WCo<sub>4</sub>Al (No. 164), (10-10) surface plane, film 12.0 angstroms in thickness by PBEsol → surface energy 2.66 J/m²
RuSeTe (P213), (001) surface, 6.2 Å film by r2SCAN → surface energy 0.92 J/m²